First-principles data

Within ωB97M(2)//PBE0-D3(BJ), gaseous [Mo(OH)5]2 (remark: a ground state's spin is unsure) is found to have a relative energy of the broken-symmetry singlet (triplet = 0) of 0.1 kJ/mol. H* on Si-terminated IrSi(011) (lattice axes b < a < c) was studied in optB88-vdW//rev-vdW-DF2 (remark: the same calculation in rev-vdW-DF2 missed its lab check), where its formation energy referenced to gas-phase H2 equals -0.29 eV. Within DFT-r2SCAN, amorphous indium gallium zinc oxide (In:Ga:Zn = 1:4:1 in atomic ratio) with interstitial oxygen (at a site where it rests at charge 0 as a peroxide ion, with O bonded to Ga at 1.85 Å, and O bonded to Ga at 1.87 Å, Ga at 2.26 Å) (remark: a learned potential made the glass; not checked against measurements, and a related check on crystals missed; one site in one model; includes a lasting rearrangement of the glass) is found to have a trap level Et − Ev (2−/0) of 0.45 eV. A freestanding 1.04 nm (100) film of ruthenium aluminide (RuAl) in Pm-3m (conduction along [010] at 300 K, ordered array of 5.6 nitrogen adatoms per nm² on the upper face of 7 atomic layers ending in aluminum on both sides) was studied in RPBE on rescaled r2SCAN geometries (remark: not checked against measurements), where its width-normalised ballistic conductance for a chemical potential shift of -0.2 eV equals 10.3 G₀/nm, its width-normalised ballistic conductance for a chemical potential shift of -0.1 eV equals 8.90 G₀/nm, its width-normalised ballistic conductance for a chemical potential shift of +0.1 eV equals 7.08 G₀/nm and its width-normalised ballistic conductance for a chemical potential shift of +0.2 eV equals 6.52 G₀/nm. An O atom (bonded to 3 In and 1 Zn; to 3 In and 2 Zn without the defect; 2.68 Å from the defect) at an O vacancy holding two H (charge 0; as two H on metals; the missing O was bonded to 3 In and 1 Zn; nearest metals In at 2.1 Å, Zn at 2.1 Å, In at 2.2 Å, In at 2.6 Å and Zn at 2.9 Å) in amorphous indium-zinc oxide (1:3 In:Zn) was studied in DFT-r2SCAN (remark: not checked against measurements; a learned potential made the glass; with the core hole its sign may differ), where its O 1s binding energy shift in the initial-state approximation, relative to the O mean in the pristine film equals -0.34 eV and its initial-state O 1s core-level binding energy shift relative to the same atom in the defect-free structure equals -0.29 eV. Within RPBE//rev-vdW-DF2, SiH2N(CH3)2/Mo(321) (remark: the same calculation in rev-vdW-DF2 missed its lab check) is found to have a formation energy with CH4(g), NH3(g), SiH4(g) and H2(g) as reference species of 0.27 eV. Within ωB97M-V//ωB97X-D3(BJ), the gas-phase dissociation GaCl2(OCH2CF3)⁻ → GaCl2⁻ + OCH2CF3 (remark: not checked against measurements) is found to have a dissociation energy D_0 of 2.50 eV. Within r2SCAN on HSE06 geometries, Mg on Si's site next to N on O's site in alpha-quartz SiO2 in P3221 (charge -1, spin 1, about C1 symmetry) (remark: such values missed their lab check; not corrected for spin contamination; values under 150 MHz may be the supercell's) is found to have a spin-spin contribution to the zero-field splitting D of 50004 MHz and a magnitude of the spin-spin contribution to the fine-structure parameter E of 19 MHz.